| Crystal | Symmetry | Case | Functional | Remark | Result |
|---|---|---|---|---|---|
| TiCo | Pm-3m, #221 | - | r2SCAN meta-GGA | doubtful | magnetic moment 0.4 μB per atom |
| ordered Ir2Si0.5Ge0.5 | Pmc2_1, #26 | 1/1 superlattice | r2SCAN meta-GGA | - | density of states within about 0.4 eV of the Fermi level 0.484 states/eV per atom |